Calculated properties

zinc blende Ge0.5Si0.5 in F-43m, No. 216, Mg substitutional on Si by DD-RSH-CAM => distance between Mg and its nearest neighbor Ge in the 0 charge state 2.47 Å, off-center distance of the Mg dopant, charge state 0 0.17 Å, distance between Mg and its nearest neighbor Ge in the -1 charge state 2.48 Å, off-center distance of the Mg dopant, charge state -1 0.15 Å
Ge, Mg interstitial defect by DFT (r2SCAN) => distance between Mg and its nearest neighbor Ge in the +2 charge state 2.58 Å